Computed values

Q: What does r²SCAN+rVV10 give for TaCl5 adsorbed on amorphous SiO2 film surface with an areal OH density of 4.1/nm² (lateral cell area: 1.45 nm²) (remark: one patch of a glass that a learned potential made; the slab has a lower form)?
A: The d_min(Ta_molecule–O_surface) is 2.24 Å, the d_min(Cl_molecule–H_surface) is 2.37 Å, the maximum fractional increase in the molecule's Ta-Cl bond length upon adsorption is 4 % and the net molecular charge in the adsorbed state (Bader partitioning) is -0.06 e.